Crystal & Symmetry & Theory & Density of electronic states at ε$_{F}$ [per eV per atom] \\
\hline
Rh$_{6}$La$_{2}$Sb & #12 & r²SCAN & 0.91 \\
Y2SnSi2 & P4/mbm & r²SCAN & 0.41 \\
Sc3Te4 & Cmmm & r2SCAN+rVV10 & 0.34 \\
YLaPSe & #160 & r2SCAN+rVV10 & 0.36 \\
Ga$_{4}$Au$_{2}$Ca$_{3}$ & #12 & r²SCAN & 0.40 \\
Al$_{2}$NiSc$_{3}$C & #227 & r²SCAN & 0.36 \\
Ca3AuAl3 & C2/m & r²SCAN & 0.64 \\
In$_{3}$Ag & #221 & r²SCAN & 0.35 \\